r2SCAN run on pyrochlore Tm2Ge2O7 finished: formation energy per atom = -2.90 eV atom⁻¹
r2SCAN+U run on monoclinic NiTiMoO6 in C2/c finished: formation energy per atom = -2.20 eV atom⁻¹
r2SCAN run on orthorhombic Lu2ZrO5 in Cmcm finished: formation energy per atom = -3.79 eV atom⁻¹
r2SCAN+rVV10 run on trigonal Zn2ZrS4 in P3m1 finished: formation energy per atom = -1.25 eV atom⁻¹
r2SCAN run on Li9Ca2MgOF13 in I4/mmm finished: formation energy per atom = -3.37 eV atom⁻¹
r2SCAN+rVV10 run on trigonal AgSn2Bi3 in P-3m1 finished: formation energy per atom = 0.13 eV atom⁻¹
r2SCAN run on BaCr2Te4 in P2/c finished: formation energy per atom = -0.88 eV atom⁻¹
r2SCAN run on orthorhombic B2CO in Pmn2_1 finished: formation energy per atom = -1.00 eV atom⁻¹
r2SCAN run on triclinic Sc3MoN5 in P-1 finished: formation energy per atom = -1.45 eV atom⁻¹
r2SCAN+U run on cubic AgFe5O8 in P4_332 finished: formation energy per atom = -1.49 eV atom⁻¹
r2SCAN+U run on tetragonal CoScZrO5 in P4mm finished: formation energy per atom = -2.85 eV atom⁻¹
r2SCANh run on tetragonal NaAgF4 in I4/mcm finished: formation energy per atom = -1.88 eV atom⁻¹